DFT results

HSE gives neutral Se_{Ti} (site 1 of 2) in hexagonal Ti₄SnC₂Se (P6̄m2) (32-atom host supercell, chemical potentials taken from the elemental phases) (remark: doubtful: it includes the strain energy of another functional's geometry) a formation energy of 6.50 eV. GGA-PBEsol predicts that a neutral Si-on-Ge antisite (site 3 of 3) in Ge3Si13 (Pmm2) (32-atom cell, Ge-rich) has a formation energy of -0.04 eV. HSE06@PBE gives a hexagonal PbCdSe₂(101̄0) slab (P6₃mc) (7.3 Å thick) an electron affinity of 3.65 eV. GGA-PBEsol gives Ta3Ru2Al (P4/mmm) a volume of 16.0 Å³/atom.